DFT results

At the RPBE level, an individual copper atom adsorbed on TiN(111) with a full fluorine adlayer continuing the nitrogen sublattice (unreacted with the surface) (remark: the same calculation in r2SCAN+rVV10 missed its lab check; an idealized termination) shows a binding energy against the free atom (positive if bound) of 0.01 eV. According to r²SCAN+rVV10, an Ir adatom on Cu(100) (unreacted with the surface) (remark: this method missed its lab check) has a binding energy against the free atom (positive if bound) of 5.02 eV. According to rev-vdW-DF2, one Nb adatom on Si(111):H (one H on each surface Si) (surface reaction allowed) (remark: the same calculation in r2SCAN+rVV10 missed its lab check; it reacts with the surface, and a lower structure may well be missing; the program warned about an electronic state) has a binding energy against the free atom (positive if bound) of 3.92 eV. According to rev-vdW-DF2, a single Sn adatom on α-cristobalite SiO2(101) with 4.9 F per nm² (unreacted with the surface) (remark: the same calculation in r2SCAN+rVV10 missed its lab check; the program warned about an electronic state) has a binding energy against the free atom (positive if bound) of 0.26 eV. At the DFT-PBEsol level, an isolated Ta adatom on H-covered Ru(0001) (1 ML H, fcc sites) (surface reaction allowed) (remark: the same calculation in r2SCAN+rVV10 missed its lab check; it reacts with the surface, and a lower structure may well be missing) shows a binding energy against the free atom (positive if bound) of 7.16 eV. According to r²SCAN+rVV10, an isolated Au adatom on clean, distorted cubic TaN(100) (unreacted with the surface) (remark: this method missed its lab check; the slab's magnetism may be an artefact; a soft, vacancy-free slab, unlike the real crystal) has a binding energy against the free atom (positive if bound) of 3.27 eV. At the RPBE level, a Cu adatom on W(110) (unreacted with the surface) (remark: the same calculation in r2SCAN+rVV10 missed its lab check) shows a binding energy against the free atom (positive if bound) of 3.07 eV. According to HSE06+D3(BJ)//r²SCAN+rVV10, Fe_1 on bare monoclinic HfO₂(-111) (unreacted with the surface) (remark: the same calculation in r2SCAN+rVV10 missed its lab check; rests on an intact structure that is metastable against reacting with the surface) has a binding energy against the free atom (positive if bound) of 1.69 eV. At the r²SCAN+rVV10 level, an isolated Ta adatom on the bare MgO(100) surface (unreacted with the surface) (remark: this method missed its lab check) shows a binding energy against the free atom (positive if bound) of 1.95 eV. According to DFT-PBEsol, a single Rh adatom on clean α-Al₂O₃(0001) (unreacted with the surface) (remark: the same calculation in r2SCAN+rVV10 missed its lab check) has a binding energy against the free atom (positive if bound) of 2.47 eV. According to HSE06+D3(BJ)//r²SCAN+rVV10, a single W adatom on monolayer h-BN (unreacted with the surface) (remark: the same calculation in r2SCAN+rVV10 missed its lab check) has a binding energy against the free atom (positive if bound) of 0.44 eV. According to r²SCAN+rVV10, an isolated Ru adatom on the bare RuO₂(110) surface (unreacted with the surface) (remark: this method missed its lab check; the slab's magnetism may be an artefact) has a binding energy against the free atom (positive if bound) of 3.59 eV. At the HSE06+D3(BJ)//r²SCAN+rVV10 level, a single Sn adatom on monolayer MoS₂ (unreacted with the surface) (remark: the same calculation in r2SCAN+rVV10 missed its lab check) shows a binding energy against the free atom (positive if bound) of 1.36 eV. According to r²SCAN+rVV10, a single rhodium adatom on the clean (001) face of tetragonal W₂N isostructural with β-Mo₂N (surface reaction allowed) (remark: this method missed its lab check; it reacts with the surface, and a lower structure may well be missing; the slab's magnetism may be an artefact; the surface is metastable, as it has a lower form) has a binding energy against the free atom (positive if bound) of 6.15 eV. According to rev-vdW-DF2, a single Ru adatom on 4H-SiC(0001), with one H on each top Si atom (surface reaction allowed) (remark: the same calculation in r2SCAN+rVV10 missed its lab check; it reacts with the surface, and a lower structure may well be missing) has a binding energy against the free atom (positive if bound) of 3.27 eV. At the DFT-PBEsol level, one rhodium atom adsorbed on a graphene sheet (unreacted with the surface) (remark: the same calculation in r2SCAN+rVV10 missed its lab check) shows a binding energy against the free atom (positive if bound) of 2.34 eV. According to r²SCAN+rVV10, a single Ni adatom on bare ZrN(100) (unreacted with the surface) (remark: this method missed its lab check) has a binding energy against the free atom (positive if bound) of 3.32 eV. According to HSE06+D3(BJ)//r²SCAN+rVV10, a single W adatom on monolayer WS₂ (unreacted with the surface) (remark: the same calculation in r2SCAN+rVV10 missed its lab check) has a binding energy against the free atom (positive if bound) of 1.57 eV.